Computed values

formula  system  functional  remark  maximum total electron ionization cross section σ$_{max}$ [Å²]
gaseous BEt  name: ethylboron  binary-encounter-Bethe (BEB) theory on Hartree-Fock orbitals with an ωB97M-V threshold  this method missed its lab check  7.70